DFT results

With HSE06, we obtain for Tl2BaSnTe4 [I-42m] a calculated least direct gap of 1.00 eV and a calculated band gap with spin-orbit coupling of 0.70 eV.

With HSE06, we obtain for Ca2HgSb2 [Cmc21, no. 36] a calculated least direct gap of 0.56 eV.

In the lab, As2Te3 (C2/m) shows a band gap of 1.0 eV (monoclinic, 0 K). With HSE06, we obtain for monoclinic arsenic(III) telluride a calculated least direct gap of 0.88 eV.

Calculations on Te8S [C2] with HSE06 yield a calculated least direct gap of 1.43 eV, a density of 5.44 g/cm³ and an energy above competing phases of 18 meV/atom.

Calculations on Li2Ge2S5 [Pmm2] with HSE06 yield a calculated least direct gap of 2.19 eV and a calculated band gap with spin-orbit coupling of 2.19 eV.

With HSE06, we obtain for RbRaYWO6 [F-43m, no. 216] a calculated least direct gap of 3.94 eV.

With HSE06, we obtain for Li6NiSc2O7 [P-1, no. 2] a calculated least direct gap of 4.43 eV.

Calculations on Nd2CdTe4 [Fd-3m] with HSE06 (remark: 4f levels left out) yield a calculated least direct gap of 0.49 eV.

Calculations on HgZnSnTe4 [I-4, no. 82] with HSE06 yield a calculated least direct gap of 1.25 eV.

With HSE06, we obtain for rock-salt magnesium sulphide a calculated least direct gap of 4.86 eV.

Calculations on Ba3LaInP4 [P-43n, no. 218] with HSE06 yield a calculated least direct gap of 1.40 eV, a density of 4.66 g/cm³ and an energy above competing phases of 95 meV/atom.

With HSE06, we obtain for AlS (aluminium monosulfide) [P2/m, no. 10] a calculated least direct gap of 2.68 eV.

Calculations on SrMgSnO4 [Pmc21, no. 26] with HSE06 yield a calculated least direct gap of 4.48 eV and a calculated band gap with spin-orbit coupling of 4.43 eV.

Calculations on Al2TiO5 [P-1] with HSE06 yield a calculated least direct gap of 4.82 eV.

When BaGe4O9 (hexagonal) is measured, the density is 5.09 g/cm³. With HSE06, we obtain for BaGe4O9 (barium tetragermanate) [P321, no. 150] a calculated least direct gap of 5.22 eV, a calculated band gap with spin-orbit coupling of 5.22 eV, a density of 5.08 g/cm³ and an energy above competing phases of -44 meV/atom.

With HSE06, we obtain for IrBeB3 [Pmn21, no. 31] a calculated least direct gap of 2.34 eV, a calculated band gap with spin-orbit coupling of 1.94 eV, a density of 9.50 g/cm³ and an energy above competing phases of 110 meV/atom.